First-principles data

| Compound | Space group | System | Functional | Remark | Result |
|---|---|---|---|---|---|
| amorphous TiO2 with 4.1 OH/nm² | - | reaction O-H* + Mo(NMe2)4 → O-Mo(NMe2)3* + HNMe2 (Mo(NMe2)4 = tetrakis(dimethylamido)molybdenum), 1.46 nm² supercell | optB88-vdW//r2SCAN+rVV10 | not checked against measurements; one patch of a glass that a learned potential made | ΔE_rxn (separated reactants → adsorbed products) -2.82 eV; ΔE_rxn (separated reactants → separated products) -1.84 eV; E_des of the gaseous product 0.98 eV |
| Lu2Ni3Si5 | Ibam | r2SCAN structure, axes c < a < b | DFT-HSE06 | - | areal ballistic conductance for transport normal to the (001) plane 0.374 ×10¹⁵ S/m²; areal ballistic conductance for transport normal to the (100) plane 0.260 ×10¹⁵ S/m²; areal ballistic conductance for transport normal to the (010) plane 0.326 ×10¹⁵ S/m²; areal ballistic conductance for transport normal to the (110) plane 0.294 ×10¹⁵ S/m²; areal ballistic conductance for transport normal to the (101) plane 0.344 ×10¹⁵ S/m²; areal ballistic conductance for transport normal to the (011) plane 0.370 ×10¹⁵ S/m² |
| amorphous 1:2:1 indium-gallium-zinc oxide | - | O atom (bonded to 1 In and 2 Ga; 2.46 Å from the defect) at interstitial H (charge -1; as a hydroxyl; nearest metals Ga at 2.5 Å, Ga at 2.6 Å, Ga at 2.9 Å, Ga at 3.0 Å and Zn at 3.2 Å) | DFT-r2SCAN | not checked against measurements; a learned potential made the glass; metals trap two of the electrons, and in HSE06 such forms are almost never as stable as charge +1; without the cell's charged background, about 0.2 eV higher per unit of positive charge; with the core hole its sign may differ | O 1s XPS binding energy shift (initial-state approximation) referenced to the mean of all O sites in the defect-free film 0.28 eV; initial-state oxygen 1s core-electron binding energy minus that of the same atom without the defect -0.28 eV |
| amorphous InGaZnO4 | - | In atom (bonded to 5 O; 3.93 Å from the defect) at an O vacancy (charge 0; the missing O was bonded to 1 In, 1 Ga and 2 Zn; nearest metals In at 1.7 Å, Ga at 1.7 Å, Zn at 2.4 Å, Zn at 2.8 Å and In at 3.6 Å) | DFT-r2SCAN | not checked against measurements; a learned potential made the glass; with the core hole its sign may differ | In 1s XPS binding energy shift (initial-state approximation) referenced to the mean of all In sites in the defect-free film -0.04 eV; initial-state indium 1s core-electron binding energy minus that of the same atom without the defect -0.20 eV |
| clean GaAs(110) | - | Cl atom (bonded to Hf; one of 2 alike) of intact adsorbed HfCl4, areal coverage of 0.74 per square nanometer | r2SCAN ΔSCF on r2SCAN+rVV10 geometries | its lab check passed, but had no case like this | binding energy E_b of the chlorine 2p3/2 level with respect to the vacuum level of the surface without adsorbates (calibrated to one measured line) 203.79 eV |
| polar orthorhombic (Pca21) ZrO2 with Ge on 3.12% of the cation sites | - | stress-free, single Zr31GeO64 special quasirandom structure, collective polarization reversal through the Pbcm intermediate with oxygen crossing the cation planes | HSE06 on r2SCAN+rVV10 geometries | - | calculated energy gap (at the transition state) 5.2 eV |
| gas-phase dissociative electron attachment e⁻ + Ga(hfac) → Ga⁻ + hfac | - | hfac: hexafluoroacetylacetonato | r2SCAN-D4//ωB97X-D3(BJ) | not checked against measurements; an atom's spin-orbit lowering may be too small | 0 K thermochemical threshold energy 4.19 eV |
| amorphous SiO2 on β-Ga2O3(-201) | - | O atom (bonded to 2 Si at 1.61 to 1.63 Å with an angle of 170°; 1.4 Å into the amorphous SiO2 from the interface) in a stack | r2SCAN ΔSCF on HSE06 geometries | atoms' shifts narrowly missed their lab check; one small model of the interface; includes this model's interface dipole | O 1s BE shift vs. the mean BE inside β-Ga2O3 1.47 eV |
| AlCl3 adsorbed on TiN(111) terminated by a complete O layer on the sites of the next N layer | - | adsorbed without dissociation, 1.08/nm² | vdW-DF2 | not checked against measurements; an idealized termination; counts from the monomer, though the vapour can be largely dimers; a bond of the surface opens | adsorption energy (negative if bound) -1.89 eV |
| scission of surface-bound Al(CH3)Cl into surface-bound AlCl and CH3 on the Al/Rh termination of RhAl(110) | - | - | r2SCAN+rVV10//rev-vdW-DF2 | the same calculation in rev-vdW-DF2 missed its lab check | intrinsic activation energy of the surface step, from the adsorbed reactant 0.35 eV |
| Sc:HfO2 in the antipolar Pbca phase, 12.5 cation% Sc, with compensating V_O on 3.12% of O sites | - | zero external stress, random alloy modelled by one Hf28Sc4O62 SQS | DFT-PBEsol | not checked against measurements | energy relative to the polar o-phase (Pca2_1) -6.9 meV per formula unit |
| aluminum (Al) | Fm-3m | N in an interstitial site at the intrinsic (111) stacking fault, referenced to its energetically preferred bulk position | PBEsol on rescaled r2SCAN geometries (VASP) | not checked against measurements | relative energy of the site adjacent to 4 aluminum atoms at a distance of 0.8 Å from the middle of the fault -0.040 eV |
| conversion of Ta(CH3CH(CH2)CH3)I4* + H* to TaI4* + CH3CH(CH3)CH3* over the Al-terminated (110) surface of Al3Ta | - | - | harmonic transition-state theory on optB88-vdW//rev-vdW-DF2 | the same calculation in rev-vdW-DF2 missed its lab check on barriers | log10 k_fwd (s⁻¹ per site, unit coverages) at 200 °C 8.1; log10 k_fwd (s⁻¹ per site, unit coverages) at 300 °C 9.0; log10 k_fwd (s⁻¹ per site, unit coverages) at 400 °C 9.6; common logarithm of the rate constant of the back reaction in s⁻¹ per site, at 300 °C and unit coverages -6.2 |
| α-AlF3(01-12) at its fivefold site | - | reaction Al* + 3 F* + 2 Hacac(g) → Al vacancy + AlF(acac)2(g) + 2 HF(g) at a top Al atom (originally bonded to 5 F), 1.92 nm² cell | r2SCAN+rVV10 | this method missed its lab check on which materials etch | overall reaction energy per atom removed 4.58 eV |
| amorphous SiO2 with 4.1 OH/nm² | - | reaction O-H* + HfCp(NMe2)3 → O-Hf(C5H5)(NMe2)2* + HNMe2 (HfCp(NMe2)3 = (cyclopentadienyl)tris(dimethylamido)hafnium) at a full inhibitor layer of butylphosphonic acid (bound by BuPO3H2 + OH* → PC4H10O3* + H2O; 3.4 per nm²), 1.45 nm² supercell | r2SCAN+rVV10 | not checked against measurements; one patch of a glass that a learned potential made; the separated products may be too high; the slab has a lower form | ΔE_rxn (separated reactants → separated products) 0.31 eV |
| Ru(CH3C(O)CC(CH3)O)(acac) adsorbed on Ru/Si-terminated CsCl-type RuSi(110) | - | acac: acetylacetonate | optB88-vdW//rev-vdW-DF2 | the same calculation in rev-vdW-DF2 missed its lab check | ΔE_f [Ru(s), CH4(g), H2O(g), H2(g) reference] 9.80 eV |
| gas-phase EI fragmentation of Rh(allyl) giving [allyl]⁺ + Rh + 2e⁻ | - | - | ωB97M-V//ωB97X-D3(BJ) | not checked against measurements; a ground state's spin is unsure; an atom's spin-orbit lowering may be too small | 0 K thermochemical threshold energy 11.06 eV |
| amorphous 3:1:1 indium-gallium-zinc oxide | - | O atom (bonded to 3 In and 1 Zn; 1.73 Å from the defect) at interstitial H (charge -1; as a hydroxyl; nearest metals In at 2.5 Å, In at 2.6 Å, In at 2.7 Å, Zn at 2.8 Å and In at 2.8 Å) | DFT-r2SCAN | such values missed their lab check; a learned potential made the glass; metals trap two of the electrons, and in HSE06 such forms are almost never as stable as charge +1; includes a lasting rearrangement of the glass | ¹⁷O quadrupole coupling C_Q (eQV_zz/h) -3.52 MHz; η (EFG) 0.65 |
| pair of neutral Be and As atoms in vacuum | - | lowest-energy electronic solution found, vs. two non-interacting atoms | scalar-relativistic Hartree-Fock | not checked against measurements | potential energy of interaction with the atoms 0.8 Å apart 67.21 eV; potential energy of interaction with the atoms 0.9 Å apart 44.81 eV; potential energy of interaction with the atoms 1 Å apart 30.79 eV; potential energy of interaction with the atoms 1.1 Å apart 21.35 eV; potential energy of interaction with the atoms 1.2 Å apart 14.70 eV; potential energy of interaction with the atoms 1.3 Å apart 10.05 eV |
| Hf(NMe2)4 adsorbed on hydroxylated monoclinic HfO2(001), with 7.6 bridging OH per nm² | - | coverage 0.95 per nm², reacted: HfC8H25N4 (with H from the surface, on Hf and O) | ωB97M-V//r2SCAN+rVV10 | not checked against measurements; other products may be lower | ΔE_ads, reactive, from the gas phase (exothermic < 0) -3.23 eV |
| amorphous 3:2:1 indium-gallium-zinc oxide | - | O atom (neighbours Ga at 1.84 Å (which has 4 O), In at 2.15 Å (6 O), In at 2.22 Å (4 O); 5.13 Å from the defect) at an O vacancy (charge +1; the missing O was bonded to 1 In, 1 Ga and 1 Zn; nearest metals Zn at 2.1 Å, In at 2.4 Å, Ga at 2.4 Å, Ga at 2.6 Å and Zn at 3.2 Å) | LAK on r2SCAN geometries | not checked against measurements; a learned potential made the glass; this form is never the stable one in HSE06 | isotropic hyperfine interaction constant of the ¹⁷O nucleus -43.3 MHz; smallest-magnitude ¹⁷O A-tensor principal component -29.5 MHz; intermediate-magnitude principal value of the ¹⁷O hyperfine tensor -30.0 MHz; largest-magnitude principal value of the ¹⁷O hyperfine tensor -70.5 MHz |
| RuO4/Ge(100)-p(2×2), clean surface with buckled dimers | - | adsorbed without dissociation, 0.78/nm² | HSE06-D3//r2SCAN+rVV10 | the same calculation in r2SCAN+rVV10 missed its lab check | adsorption energy (negative if bound) -4.29 eV |
| single C-for-Ni substitution 5.0 Å under the mixed Ni–Si termination of NiSi(010) | - | lattice constants ordered b < a < c, carbon displaced from the site upon relaxation | rev-vdW-DF2 | this method missed its lab check on pure metals | substitutional formation energy (C from CH4(g) − 2 H2(g), Ni to ferromagnetic solid Ni) 4.41 eV |
| TiO2 with a rutile-type crystal structure | - | (100) film strained 25% of the way to the lattice of RhO2, space group Pnn2 | DFT-PBEsol | not checked against measurements | energy of the strained cell relative to the stress-free cell 5.2 meV per formula unit; average in-plane stress (tensile positive) 1.7 GPa; in-plane strain imposed via the basal lattice parameter (positive = tensile) -0.68 %; in-plane misfit strain from the c lattice constant (tensile positive) 1.19 % |
| solution-phase equilibrium NO3⁻ + [Fe(NO3)(H2O)5]²⁺ ⇌ [Fe(NO3)2(H2O)4]⁺ + H2O (solvent: water) | - | ligand, in any protonation state: nitrate | LC-ωPBE-D3(BJ)/SMD//B3LYP-D4 with no outer waters | the same calculation in ωB97M-V/SMD missed its lab check; the method's mean absolute error on like measurements is 8.8 log units | lg K for complex formation at 25 °C 1.9 |
| NO on Ru(10-11) | - | - | rev-vdW-DF2 | this method missed its lab check | adsorption energy E_ads (negative = bound) -3.06 eV; E_form (ref. NH3(g), H2O(g), H2(g)) 1.16 eV |
| gas-phase dissociative ionization e⁻ + AsEt → As⁺ + C2H5 + 2 e⁻ | - | - | ωB97M-V//ωB97X-D3(BJ) | not checked against measurements; an atom's spin-orbit lowering may be too small | 0 K thermochemical threshold energy 11.87 eV |
| amorphous 1:3:2 indium-gallium-zinc oxide | - | O atom (bonded to 1 In and 2 Ga; 2.56 Å from the defect) at interstitial H (charge -1; as H on metal; nearest metals Zn at 1.6 Å, Ga at 2.2 Å, Zn at 2.7 Å, Ga at 2.9 Å and In at 3.0 Å) | LAK on r2SCAN geometries | such values missed their lab check; a learned potential made the glass; usually not the lowest form at this charge | ¹⁷O quadrupole coupling C_Q (eQV_zz/h) 4.89 MHz |
| ordered Hf0.5Zr0.5O2 | Pc | complex formed by a N-on-O substitution and a missing O atom (NO–VO), ordered alloy, ground-state structure in each charge state | DFT-HSE06 | not checked against measurements | min eig(P_ij), elastic dipole tensor, q = -1, E_F − E_VBM = 0 (positive for expansion) -1.7 eV; middle of the three eigenvalues of the elastic dipole P, charge state q = -1, Fermi level pinned at the VBM, P > 0 for expansion 0.1 eV; highest principal component of the elastic dipole tensor, P_max (charge state -1, Fermi level at the valence band maximum, positive for expansion of the host) 4.4 eV |
| gas-phase ion-pair formation e⁻ + CrO2H(OiPr) → Cr(O)H(OiPr)⁺ + O⁻ + e⁻ | - | - | PBE0-D3(BJ)//ωB97X-D3(BJ) | not checked against measurements; the double hybrid and the other functionals disagree | 0 K thermochemical threshold energy 11.89 eV |
| indium(III) nitride (InN) | - | H-on-N substitution (HN), +2 charge state, 1 × 10²⁰ defects per cm³, excluding scattering by free carriers, isotropic average | HSE06 (partly with r2SCAN force constants) + T-matrix and Boltzmann transport | the same calculation in r2SCAN missed its lab check on dopants that give free carriers; the defect's scattering is probably a little low; rough, as an atom is too loosely held to be harmonic | lattice thermal conductivity at 300 K with defect scattering from force-constant changes only 41.2 W m⁻¹ K⁻¹ |
| gaseous MnCl2 | - | name: manganese dichloride | r2SCAN-D4//ωB97X-D3(BJ) | not checked against measurements | IE_v 10.37 eV; adiabatic ionization energy 10.23 eV; electron affinity (vertical) 1.32 eV; adiabatic electron affinity 1.33 eV; anion vertical detachment energy 1.38 eV |